Calculated properties

Crystal & Space group & Functional & Intensity reflection coefficient at 450 nm [%] & Intensity reflection coefficient at 550 nm [%] & Intensity reflection coefficient at 633 nm [%] & Intensity reflection coefficient at 650 nm [%] \\
\hline
BaAg4In2 & I4/mcm, #140 & r2SCAN meta-GGA & 58 & 57 & 51 & 51 \\
Hf3ZrPd12 & P4/mmm, #123 & r2SCAN meta-GGA & 65 & 62 & 57 & 56 \\
MgZrNiIr & F-43m, #216 & r2SCAN meta-GGA & 39 & 41 & 39 & 41 \\
Mg3Pt2Al & Fd-3m, #227 & r2SCAN meta-GGA & 54 & 58 & 59 & 60 \\